DFT results

Sr2CaRuO6 (space group Fm-3m) by SevenNet-0 (machine-learned potential) (remark: not the ground state) -> ν_H 0.424, polycrystalline longitudinal sound velocity 5.372 km/s, transverse wave speed c_T in a polycrystalline solid 1.956 km/s, Debye characteristic temperature from elastic data 273.1 K
cubic Nb3 Te1 (space group Pm-3n, #223) by r2SCAN meta-GGA -> ν_H 0.274, polycrystalline longitudinal sound velocity 5.700 km/s, transverse wave speed c_T in a polycrystalline solid 3.182 km/s, Debye characteristic temperature from elastic data 400.6 K
cubic Al2 O1 Y6 (space group Fm-3m, #225) by HSE06 hybrid DFT -> ν_H 0.240
cubic Al1 Pd3 (space group Pm-3m, #221) by r2SCAN meta-GGA -> ν_H 0.367, polycrystalline longitudinal sound velocity 5.075 km/s, transverse wave speed c_T in a polycrystalline solid 2.322 km/s, Debye characteristic temperature from elastic data 319.2 K